Relaxed structures from a DFT study of the reaction AlCH3(g) + H* → AlH(CH3)* (insertion in a surface bond) at a surface Si atom on H-covered 4H-SiC(11-20)

They can include metastable forms, forms that only their symmetry keeps from distorting, and reference structures, such as a clean host or a free molecule. Many lattices were held, and may come from another functional. Learned potentials proposed many of the starting structures, and made any amorphous part.

A slab (1 Al, 41 C, 35 H and 40 Si atoms), relaxed in r2SCAN+rVV10 with the first 32 atoms held:
117
Lattice="10.6518 0 0 0 10.0684 0 0 0 25" pbc="T T F"
H 0.185 2.021 6
H 5.511 2.021 6
H 3.736 4.538 6
H 9.062 4.538 6
H 1.59 7.055 6
H 6.916 7.055 6
H 3.365 9.572 6
H 8.691 9.572 6
H 3.172 2.25 6.335
H 8.498 2.25 6.335
H 1.397 4.767 6.335
H 6.723 4.767 6.335
H 3.929 7.284 6.335
H 9.255 7.284 6.335
H 0.379 9.801 6.335
H 5.704 9.801 6.335
Si 2.663 0 7.217
Si 7.989 0 7.217
C 2.663 1.89 7.217
C 7.989 1.89 7.217
Si 0.888 2.517 7.217
Si 6.213 2.517 7.217
C 0.888 4.407 7.217
C 6.213 4.407 7.217
Si 4.438 5.034 7.217
Si 9.764 5.034 7.217
C 4.438 6.924 7.217
C 9.764 6.924 7.217
Si 0.888 7.551 7.217
Si 6.213 7.551 7.217
C 0.888 9.441 7.217
C 6.213 9.441 7.217
Si 5.316 0.004 8.738
Si 10.643 0.004 8.738
C 5.323 1.895 8.742
C 10.65 1.895 8.742
Si 3.554 2.522 8.738
Si 8.88 2.522 8.739
C 3.555 4.403 8.744
C 8.881 4.403 8.744
Si 1.784 5.039 8.738
Si 7.111 5.039 8.736
C 1.777 6.93 8.743
C 7.103 6.93 8.742
Si 3.546 7.556 8.739
Si 8.872 7.557 8.739
C 3.546 9.437 8.744
C 8.872 9.438 8.745
Si 2.657 0.003 10.277
Si 7.983 0.004 10.278
C 2.662 1.896 10.271
C 7.988 1.897 10.274
Si 0.888 2.52 10.277
Si 6.216 2.522 10.274
C 0.893 4.407 10.274
C 6.218 4.408 10.268
Si 4.445 5.039 10.275
Si 9.771 5.039 10.277
C 4.438 6.931 10.275
C 9.764 6.931 10.274
Si 0.885 7.555 10.277
Si 6.211 7.556 10.277
C 0.883 9.442 10.273
C 6.209 9.443 10.273
Si 5.318 0.003 11.809
Si 10.643 0.005 11.81
C 5.32 1.893 11.811
C 10.645 1.893 11.813
Si 3.551 2.523 11.805
Si 8.879 2.526 11.809
C 3.552 4.405 11.813
C 8.88 4.407 11.812
Si 1.781 5.039 11.811
Si 7.113 5.043 11.8
C 1.779 6.927 11.813
C 7.105 6.931 11.812
Si 3.546 7.558 11.81
Si 8.873 7.56 11.81
C 3.549 9.439 11.814
C 8.873 9.442 11.816
Si 2.655 0.018 13.336
Si 7.981 0.017 13.34
C 2.641 1.887 13.307
C 7.965 1.89 13.321
Si 0.89 2.525 13.334
Si 6.223 2.54 13.317
C 0.862 4.388 13.312
C 6.196 4.395 13.296
Si 4.456 5.051 13.325
Si 9.768 5.05 13.34
C 4.456 6.92 13.321
C 9.783 6.923 13.317
Si 0.883 7.561 13.335
Si 6.211 7.558 13.338
C 0.912 9.423 13.311
C 6.236 9.423 13.312
H 3.141 2.253 14.212
H 8.469 2.264 14.223
H 1.376 4.731 14.223
H 6.702 4.736 14.213
H 3.95 7.288 14.224
H 9.275 7.292 14.218
H 0.399 9.769 14.22
H 5.721 9.768 14.222
H 0.204 2.053 14.573
H 5.512 2.098 14.576
H 3.793 4.552 14.584
H 9.075 4.585 14.575
H 1.573 7.09 14.573
H 6.901 7.086 14.574
H 3.345 9.621 14.573
H 8.669 9.622 14.579
H 3.451 1.365 16.36
H 2.449 2.821 16.385
Al 5.003 3.496 16.564
C 3.367 2.372 16.789
H 3.195 2.239 17.867

A slab (1 Al, 41 C, 35 H and 40 Si atoms), relaxed in r2SCAN+rVV10 with the first 32 atoms held:
117
Lattice="10.6518 0 0 0 10.0684 0 0 0 25" pbc="T T F"
H 0.185 2.021 6
H 5.511 2.021 6
H 3.736 4.538 6
H 9.062 4.538 6
H 1.59 7.055 6
H 6.916 7.055 6
H 3.365 9.572 6
H 8.691 9.572 6
H 3.172 2.25 6.335
H 8.498 2.25 6.335
H 1.397 4.767 6.335
H 6.723 4.767 6.335
H 3.929 7.284 6.335
H 9.255 7.284 6.335
H 0.379 9.801 6.335
H 5.704 9.801 6.335
Si 2.663 0 7.217
Si 7.989 0 7.217
C 2.663 1.89 7.217
C 7.989 1.89 7.217
Si 0.888 2.517 7.217
Si 6.213 2.517 7.217
C 0.888 4.407 7.217
C 6.213 4.407 7.217
Si 4.438 5.034 7.217
Si 9.764 5.034 7.217
C 4.438 6.924 7.217
C 9.764 6.924 7.217
Si 0.888 7.551 7.217
Si 6.213 7.551 7.217
C 0.888 9.441 7.217
C 6.213 9.441 7.217
Si 5.316 0.004 8.737
Si 10.643 0.005 8.737
C 5.324 1.895 8.741
C 10.65 1.896 8.743
Si 3.555 2.523 8.737
Si 8.88 2.522 8.738
C 3.556 4.404 8.748
C 8.881 4.403 8.744
Si 1.786 5.038 8.739
Si 7.109 5.039 8.739
C 1.777 6.929 8.742
C 7.103 6.93 8.742
Si 3.547 7.555 8.739
Si 8.872 7.556 8.738
C 3.546 9.436 8.743
C 8.872 9.437 8.744
Si 2.658 0.004 10.275
Si 7.982 0.004 10.276
C 2.663 1.897 10.27
C 7.988 1.897 10.272
Si 0.891 2.522 10.276
Si 6.215 2.521 10.275
C 0.893 4.408 10.277
C 6.216 4.407 10.273
Si 4.443 5.038 10.288
Si 9.77 5.039 10.276
C 4.438 6.93 10.273
C 9.764 6.931 10.272
Si 0.886 7.555 10.275
Si 6.21 7.555 10.276
C 0.883 9.443 10.271
C 6.208 9.442 10.271
Si 5.318 0.004 11.807
Si 10.642 0.005 11.806
C 5.321 1.893 11.81
C 10.648 1.897 11.814
Si 3.554 2.528 11.803
Si 8.879 2.527 11.805
C 3.552 4.407 11.828
C 8.876 4.407 11.81
Si 1.788 5.041 11.811
Si 7.103 5.041 11.809
C 1.779 6.927 11.81
C 7.104 6.929 11.81
Si 3.55 7.555 11.809
Si 8.871 7.56 11.805
C 3.549 9.438 11.81
C 8.874 9.442 11.811
Si 2.653 0.01 13.329
Si 7.982 0.018 13.335
C 2.641 1.881 13.302
C 7.972 1.889 13.312
Si 0.892 2.519 13.336
Si 6.221 2.529 13.325
C 0.856 4.387 13.317
C 6.195 4.39 13.311
Si 9.757 5.054 13.333
C 4.457 6.932 13.319
C 9.781 6.924 13.311
Si 0.882 7.562 13.328
Si 6.208 7.56 13.33
C 0.908 9.423 13.304
C 6.239 9.424 13.308
Si 4.423 5.039 13.405
H 3.169 2.216 14.202
H 8.477 2.261 14.213
H 6.73 4.718 14.215
H 1.317 4.79 14.24
H 3.955 7.337 14.209
H 9.277 7.295 14.213
H 0.397 9.766 14.216
H 5.723 9.77 14.217
H 0.211 2.053 14.582
H 5.537 2.056 14.564
H 9.071 4.592 14.573
H 1.567 7.095 14.565
H 6.902 7.092 14.568
H 3.337 9.627 14.575
H 8.67 9.622 14.575
Al 3.348 4.501 15.585
H 3.935 2.03 16.284
H 2.681 5.758 16.311
H 2.252 2.445 16.61
C 3.277 2.837 16.614
H 3.51 3.057 17.663

A slab (1 Al, 41 C, 35 H and 40 Si atoms), relaxed in r2SCAN+rVV10 with the first 32 atoms held:
117
Lattice="10.6518 0 0 0 10.0684 0 0 0 25" pbc="T T F"
H 0.185 2.021 6
H 5.511 2.021 6
H 3.736 4.538 6
H 9.062 4.538 6
H 1.59 7.055 6
H 6.916 7.055 6
H 3.365 9.572 6
H 8.691 9.572 6
H 3.172 2.25 6.335
H 8.498 2.25 6.335
H 1.397 4.767 6.335
H 6.723 4.767 6.335
H 3.929 7.284 6.335
H 9.255 7.284 6.335
H 0.379 9.801 6.335
H 5.704 9.801 6.335
Si 2.663 0 7.217
Si 7.989 0 7.217
C 2.663 1.89 7.217
C 7.989 1.89 7.217
Si 0.888 2.517 7.217
Si 6.213 2.517 7.217
C 0.888 4.407 7.217
C 6.213 4.407 7.217
Si 4.438 5.034 7.217
Si 9.764 5.034 7.217
C 4.438 6.924 7.217
C 9.764 6.924 7.217
Si 0.888 7.551 7.217
Si 6.213 7.551 7.217
C 0.888 9.441 7.217
C 6.213 9.441 7.217
Si 5.316 0.004 8.738
Si 10.643 0.004 8.739
C 5.323 1.895 8.742
C 10.65 1.895 8.742
Si 3.553 2.522 8.738
Si 8.88 2.522 8.738
C 3.555 4.403 8.744
C 8.881 4.403 8.745
Si 1.785 5.038 8.739
Si 7.111 5.04 8.736
C 1.777 6.929 8.743
C 7.103 6.93 8.743
Si 3.546 7.556 8.739
Si 8.872 7.557 8.739
C 3.546 9.437 8.745
C 8.872 9.438 8.745
Si 2.657 0.003 10.278
Si 7.982 0.004 10.278
C 2.663 1.895 10.272
C 7.987 1.897 10.274
Si 0.889 2.52 10.277
Si 6.215 2.521 10.274
C 0.894 4.407 10.274
C 6.219 4.408 10.269
Si 4.445 5.038 10.276
Si 9.772 5.039 10.277
C 4.438 6.93 10.275
C 9.764 6.931 10.274
Si 0.886 7.555 10.278
Si 6.21 7.556 10.276
C 0.883 9.441 10.273
C 6.208 9.443 10.273
Si 5.317 0.002 11.809
Si 10.643 0.004 11.809
C 5.32 1.892 11.811
C 10.643 1.893 11.81
Si 3.551 2.521 11.81
Si 8.879 2.525 11.808
C 3.553 4.404 11.815
C 8.881 4.406 11.812
Si 1.781 5.037 11.813
Si 7.116 5.043 11.798
C 1.779 6.926 11.813
C 7.104 6.931 11.812
Si 3.545 7.557 11.81
Si 8.873 7.56 11.809
C 3.548 9.438 11.815
C 8.873 9.442 11.815
Si 2.654 0.017 13.339
Si 7.981 0.015 13.34
C 2.638 1.885 13.308
C 7.965 1.889 13.322
Si 0.89 2.522 13.333
Si 6.222 2.538 13.315
C 0.863 4.386 13.313
C 6.199 4.395 13.295
Si 4.457 5.049 13.323
Si 9.77 5.049 13.34
C 4.455 6.918 13.323
C 9.782 6.922 13.316
Si 0.882 7.56 13.335
Si 6.21 7.559 13.337
C 0.91 9.421 13.31
C 6.236 9.423 13.313
H 3.118 2.24 14.238
H 8.476 2.263 14.22
H 1.376 4.722 14.227
H 6.715 4.739 14.203
H 3.947 7.287 14.224
H 9.275 7.291 14.217
H 0.398 9.767 14.22
H 5.719 9.767 14.222
H 0.194 2.05 14.565
H 5.49 2.099 14.571
H 3.797 4.532 14.587
H 9.078 4.582 14.575
H 1.572 7.088 14.572
H 6.901 7.087 14.573
H 3.345 9.624 14.577
H 8.668 9.621 14.579
Al 4.445 3.139 16.43
H 7.015 3.76 16.408
H 6.059 5.246 16.389
C 6.089 4.22 16.779
H 6.205 4.308 17.869

A slab (1 Al, 41 C, 35 H and 40 Si atoms), relaxed in r2SCAN+rVV10 with the first 32 atoms held:
117
Lattice="10.6518 0 0 0 10.0684 0 0 0 25" pbc="T T F"
H 0.185 2.021 6
H 5.511 2.021 6
H 3.736 4.538 6
H 9.062 4.538 6
H 1.59 7.055 6
H 6.916 7.055 6
H 3.365 9.572 6
H 8.691 9.572 6
H 3.172 2.25 6.335
H 8.498 2.25 6.335
H 1.397 4.767 6.335
H 6.723 4.767 6.335
H 3.929 7.284 6.335
H 9.255 7.284 6.335
H 0.379 9.801 6.335
H 5.704 9.801 6.335
Si 2.663 0 7.217
Si 7.989 0 7.217
C 2.663 1.89 7.217
C 7.989 1.89 7.217
Si 0.888 2.517 7.217
Si 6.213 2.517 7.217
C 0.888 4.407 7.217
C 6.213 4.407 7.217
Si 4.438 5.034 7.217
Si 9.764 5.034 7.217
C 4.438 6.924 7.217
C 9.764 6.924 7.217
Si 0.888 7.551 7.217
Si 6.213 7.551 7.217
C 0.888 9.441 7.217
C 6.213 9.441 7.217
Si 5.316 0.004 8.738
Si 10.643 0.004 8.738
C 5.323 1.895 8.742
C 10.65 1.895 8.743
Si 3.554 2.522 8.738
Si 8.881 2.522 8.739
C 3.555 4.403 8.744
C 8.881 4.403 8.744
Si 1.784 5.039 8.738
Si 7.111 5.039 8.736
C 1.777 6.93 8.743
C 7.103 6.93 8.742
Si 3.546 7.556 8.739
Si 8.872 7.557 8.739
C 3.546 9.437 8.745
C 8.872 9.438 8.745
Si 2.657 0.003 10.277
Si 7.983 0.005 10.278
C 2.662 1.896 10.272
C 7.988 1.897 10.274
Si 0.889 2.52 10.278
Si 6.216 2.522 10.274
C 0.893 4.407 10.274
C 6.219 4.408 10.268
Si 4.445 5.039 10.275
Si 9.771 5.039 10.277
C 4.438 6.93 10.275
C 9.764 6.931 10.274
Si 0.885 7.555 10.277
Si 6.211 7.556 10.276
C 0.883 9.442 10.274
C 6.209 9.443 10.273
Si 5.318 0.003 11.81
Si 10.643 0.005 11.81
C 5.321 1.893 11.812
C 10.646 1.894 11.813
Si 3.552 2.523 11.806
Si 8.879 2.526 11.81
C 3.552 4.404 11.814
C 8.88 4.407 11.812
Si 1.781 5.039 11.811
Si 7.114 5.043 11.799
C 1.778 6.927 11.813
C 7.105 6.931 11.811
Si 3.545 7.558 11.81
Si 8.873 7.561 11.809
C 3.549 9.439 11.814
C 8.873 9.442 11.815
Si 2.655 0.017 13.337
Si 7.981 0.016 13.341
C 2.642 1.887 13.309
C 7.966 1.89 13.322
Si 0.891 2.525 13.336
Si 6.224 2.54 13.319
C 0.862 4.388 13.313
C 6.197 4.396 13.294
Si 4.458 5.051 13.322
Si 9.767 5.051 13.34
C 4.456 6.919 13.321
C 9.782 6.923 13.316
Si 0.882 7.561 13.335
Si 6.212 7.558 13.339
C 0.911 9.423 13.31
C 6.236 9.422 13.312
H 3.141 2.253 14.215
H 8.47 2.264 14.224
H 1.375 4.733 14.224
H 6.702 4.738 14.211
H 3.95 7.285 14.225
H 9.274 7.292 14.217
H 0.399 9.769 14.22
H 5.721 9.766 14.222
H 0.204 2.053 14.574
H 5.514 2.102 14.578
H 3.797 4.55 14.585
H 9.075 4.585 14.575
H 1.574 7.09 14.572
H 6.901 7.084 14.573
H 3.345 9.619 14.574
H 8.669 9.621 14.579
H 3.478 1.415 16.412
H 2.435 2.845 16.421
Al 4.99 3.575 16.532
C 3.374 2.433 16.813
H 3.237 2.327 17.9

A slab (1 Al, 41 C, 35 H and 40 Si atoms), relaxed in r2SCAN+rVV10 with the first 32 atoms held:
117
Lattice="10.6518 0 0 0 10.0684 0 0 0 25" pbc="T T F"
H 0.185 2.021 6
H 5.511 2.021 6
H 3.736 4.538 6
H 9.062 4.538 6
H 1.59 7.055 6
H 6.916 7.055 6
H 3.365 9.572 6
H 8.691 9.572 6
H 3.172 2.25 6.335
H 8.498 2.25 6.335
H 1.397 4.767 6.335
H 6.723 4.767 6.335
H 3.929 7.284 6.335
H 9.255 7.284 6.335
H 0.379 9.801 6.335
H 5.704 9.801 6.335
Si 2.663 0 7.217
Si 7.989 0 7.217
C 2.663 1.89 7.217
C 7.989 1.89 7.217
Si 0.888 2.517 7.217
Si 6.213 2.517 7.217
C 0.888 4.407 7.217
C 6.213 4.407 7.217
Si 4.438 5.034 7.217
Si 9.764 5.034 7.217
C 4.438 6.924 7.217
C 9.764 6.924 7.217
Si 0.888 7.551 7.217
Si 6.213 7.551 7.217
C 0.888 9.441 7.217
C 6.213 9.441 7.217
Si 5.316 0.004 8.738
Si 10.643 0.004 8.738
C 5.323 1.895 8.741
C 10.65 1.896 8.742
Si 3.554 2.522 8.738
Si 8.881 2.522 8.739
C 3.555 4.403 8.744
C 8.881 4.403 8.744
Si 1.785 5.039 8.739
Si 7.111 5.039 8.736
C 1.777 6.93 8.742
C 7.103 6.93 8.742
Si 3.546 7.556 8.739
Si 8.873 7.557 8.739
C 3.546 9.437 8.744
C 8.872 9.438 8.745
Si 2.657 0.004 10.278
Si 7.983 0.004 10.278
C 2.663 1.897 10.272
C 7.988 1.897 10.274
Si 0.89 2.52 10.277
Si 6.216 2.522 10.272
C 0.893 4.407 10.273
C 6.218 4.409 10.27
Si 4.444 5.039 10.276
Si 9.771 5.039 10.277
C 4.438 6.931 10.275
C 9.764 6.932 10.274
Si 0.886 7.555 10.278
Si 6.211 7.556 10.276
C 0.883 9.442 10.273
C 6.209 9.443 10.272
Si 5.317 0.002 11.809
Si 10.644 0.005 11.81
C 5.32 1.893 11.808
C 10.646 1.894 11.811
Si 3.551 2.524 11.811
Si 8.881 2.527 11.807
C 3.553 4.406 11.815
C 8.88 4.407 11.813
Si 1.782 5.038 11.812
Si 7.114 5.044 11.8
C 1.779 6.927 11.813
C 7.105 6.931 11.812
Si 3.546 7.559 11.81
Si 8.873 7.56 11.81
C 3.548 9.44 11.813
C 8.873 9.442 11.815
Si 2.655 0.017 13.339
Si 7.982 0.016 13.341
C 2.641 1.887 13.311
C 7.968 1.889 13.322
Si 0.892 2.524 13.335
Si 6.227 2.539 13.306
C 0.863 4.387 13.311
C 6.197 4.394 13.3
Si 9.77 5.05 13.34
Si 4.452 5.051 13.33
C 4.456 6.921 13.319
C 9.783 6.923 13.316
Si 0.883 7.561 13.335
Si 6.21 7.561 13.336
C 0.911 9.422 13.309
C 6.236 9.425 13.312
H 3.126 2.24 14.238
H 8.477 2.266 14.219
H 1.377 4.725 14.224
H 6.717 4.731 14.208
H 3.949 7.292 14.22
H 9.277 7.291 14.218
H 0.399 9.768 14.22
H 5.718 9.767 14.222
H 0.198 2.051 14.568
H 5.486 2.075 14.556
H 3.792 4.551 14.588
H 9.079 4.584 14.576
H 1.572 7.089 14.572
H 6.898 7.088 14.574
H 3.346 9.621 14.576
H 8.669 9.622 14.58
H 7.278 3.366 16.363
Al 4.697 2.781 16.481
H 6.325 4.85 16.466
C 6.378 3.808 16.811
H 6.557 3.854 17.894
